Calculated properties

1. the gas-phase ligand exchange WF6 + Al(C2H5)3 → W(C2H5)F5 + Al(C2H5)2F: PW6B95-D3(BJ)//ωB97X-D3(BJ) (remark: not checked against measurements) activation enthalpy at 298 K relative to the separated reactants on the singlet surface 7.8 kJ mol⁻¹
2. SiH(CH3)3 + CH3OH → SiH(CH3)2(OCH3) + CH4 (gas-phase protonolysis): ωB97M-V//ωB97X-D3(BJ) (remark: this method missed its lab check on activation energies) activation enthalpy at 298 K relative to the separated reactants on the singlet surface 170.7 kJ mol⁻¹
3. gas-phase protolysis Pt(MeCp)(CH3)3 + HCl → Pt(CH3)3Cl + MeCpH, MeCpH: 1-methylcyclopentadiene: r²SCAN-D4//ωB97X-D3(BJ) (remark: the same calculation in ωB97M-V missed its lab check on activation energies; a lower saddle may exist) activation enthalpy at 298 K relative to the separated reactants on the singlet surface 47.1 kJ mol⁻¹
4. the gas-phase reaction SiMe4 + H2S → SiMe3(SH) + CH4: ωB97M(2)//PBE0-D3(BJ) (remark: not checked against measurements; the barrier from the reactants' complex may be much higher) ΔH^‡ at 298 K for one step, referenced to isolated reactants 223.5 kJ mol⁻¹
5. the gas-phase reaction GaH2Et → GaH3 + C2H4: ωB97M(2)//PBE0-D3(BJ) (remark: the same calculation in ωB97M-V missed its lab check) one-step activation enthalpy at 298 K 137.7 kJ mol⁻¹
6. gas-phase reaction SiF3(NEtMe) → SiF3(NHMe) + C2H4: r²SCAN-D4//PBE0-D3(BJ) (remark: not checked against measurements) one-step activation enthalpy at 298 K 286.3 kJ mol⁻¹
7. gas-phase reaction TaBr5 + NH3 → TaBr4(NH2) + HBr: r²SCAN-D4//PBE0-D3(BJ) (remark: not checked against measurements; the barrier from the reactants' complex may be much higher) ΔH^‡ at 298 K for one step, referenced to isolated reactants 21.5 kJ mol⁻¹
8. gas-phase reaction HfI4 + cyclo[CH2SiH2CH2SiH2] → Hf(CH2SiH2CH2SiH2I)I3, second reactant: a molecular model of a carbosilane ring of two Si; surface modeled: a low-k organosilicate: PW6B95-D3(BJ)//ωB97X-D3(BJ) (remark: not checked against measurements; another of the model's groups binds in the highest saddle, which may lie too low) activation enthalpy at 298 K relative to the separated reactants on the singlet surface 70.4 kJ mol⁻¹
9. the gas-phase protolysis Pt(acac)2 + HI → Pt(acac)I + Hacac, Hacac: acetylacetone (enol), acac: acetylacetonate: ωB97M-V//ωB97X-D3(BJ) (remark: this method missed its lab check on activation energies) activation enthalpy at 298 K relative to the separated reactants on the singlet surface 88.9 kJ mol⁻¹
10. the gas-phase reaction Zr(OiPr)4 → Zr(OH)(OiPr)3 + propene: PBE0-D3(BJ) (remark: not checked against measurements) one-step activation enthalpy at 298 K 262.8 kJ mol⁻¹, ΔS^‡ for one step at 298 K, 1 bar 3 J/(mol K)
11. H + AlCl3 → HCl + AlCl2 (abstraction, gas phase): PW6B95-D3(BJ)//ωB97X-D3(BJ) (remark: the same calculation in ωB97M-V missed its lab check on activation energies) activation enthalpy at 298 K relative to the separated reactants on the doublet surface 50.1 kJ mol⁻¹
12. gas-phase reaction Al(CH3CH(CH3)O)(CH3)2 + cyclo[NHSiH2NHSiH2] → Al(cyclo[NSiH2NHSiH2])(CH3)2 + CH3CH(CH3)OH, second reactant: a molecular model of a silazane ring of two Si; surface modeled: silicon nitride: PBE0-D3(BJ)//ωB97X-D3(BJ) (remark: not checked against measurements; the saddle lies below the separated products; a structure keeps a stray imaginary mode) activation enthalpy at 298 K relative to the separated reactants on the singlet surface -48.9 kJ mol⁻¹
13. gas-phase protolysis MoOCl4 + (CH3)3CNH2 → MoO((CH3)3CNH)Cl3 + HCl: ωB97M-V//ωB97X-D3(BJ) (remark: this method missed its lab check on activation energies) activation enthalpy at 298 K relative to the separated reactants on the singlet surface 22.8 kJ mol⁻¹
14. H + WF6 → HF + WF5 (abstraction, gas phase): r²SCAN-D4//ωB97X-D3(BJ) (remark: the same calculation in ωB97M-V missed its lab check on activation energies; strong spin-orbit coupling is left out) activation enthalpy at 298 K relative to the separated reactants on the doublet surface 37.9 kJ mol⁻¹
15. gas-phase reaction Zr(MeCp)2Me(OMe) + H2O → Zr(MeCp)2Me(OH) + MeOH: ωB97M-V//PBE0-D3(BJ) (remark: not checked against measurements; the saddle lies below the separated products; the barrier from the reactants' complex may be much higher) ΔH^‡ at 298 K for one step, referenced to isolated reactants 10.7 kJ mol⁻¹, one-step Gibbs activation energy at 298 K and 1 bar with respect to the free reactants 62 kJ mol⁻¹, one-step Gibbs activation energy at 500 K and 1 bar with respect to the free reactants 97 kJ mol⁻¹, one-step Gibbs activation energy at 700 K and 1 bar with respect to the free reactants 131 kJ mol⁻¹
16. gas-phase reaction Nb(CH3)3Cl2 → Nb(CH2)(CH3)Cl2 + CH4: optB88-vdW//PBE0-D3(BJ) (remark: the same calculation in ωB97M-V missed its lab check on main-group barriers) ΔH‡(298 K), single step 137.7 kJ mol⁻¹